T-phase (P42/nmc) Hf0.5Zr0.5O2 (112) film with 8 layers of metal ions and vacuum on both sides, orientation given in the axes of a 3.6 × 3.6 × 5.2 Å cell, Hf planes alternating with Zr planes, 5 H2O per surface, in-plane cell area 37 Å² by r2SCAN+rVV10 (remark: not checked against measurements; it may have no barrier to the lower form; some molecules are loosely bound and turn easily; sensitive to the arrangement of H; only metastable) → mean metal–ligand bond distance ⟨d⟩ in metal layer 7 numbered from the termination with the higher vacuum level 2.121 Å, mean metal–ligand bond distance ⟨d⟩ in metal layer 8 numbered from the termination with the higher vacuum level 2.132 Å